Simulation summary

PET-OMat-S (machine-learned potential) predicts that Zn₆Sr (space group P4/mmm) has a lowest ω_opt(Γ) (< 0 if imaginary) of 27.29 cm⁻¹.
HSE06 hybrid DFT predicts that HgCu₂GeTe₄ (space group Aem2) (remark: doubtful: it includes the strain energy of another functional's geometry) has a ΔE relative to the I4̄2m configuration of 71.89 meV per atom.
DFT (PBEsol) predicts that CdPb₃S₂Se₂ (space group R3m) (ε_biax = -2.25% in the (112̄0) plane, all other strains zero) has a theoretical smallest direct gap of 0.285 eV.
r2SCAN meta-GGA predicts that Al₄Hf₅ (space group P6₃/mcm) has a volume of 19.1 Å³ per atom.